{"formula": "Al4P2AsSb", "sg": "R3m", "case": "+1.5% biaxial strain in the (0001) plane", "xc": "PBEsol", "average volume per atom [Å³/atom]": 23.6}